Calculated properties

## tetragonal Hf₂Pt₃ [I4/mmm], (110) facet
r²SCAN results
surface energy: 1.64 J/m²

## monoclinic Ag₂Ga₂Te₃Se [C2]
HSE results
calculated energy band gap: 1.26 eV